adsorbed CH$_{3}$CHCH on Ni–Si-terminated NiSi(010) (lattice constants ordered b < a < c) by rev-vdW-DF2 → shortest bond from adsorbate C to surface Si 1.88 Å, shortest bond from adsorbate C to surface Ni 2.28 Å, longest C-H bond length within the adsorbate 1.11 Å, longest C-C bond length within the adsorbate 1.52 Å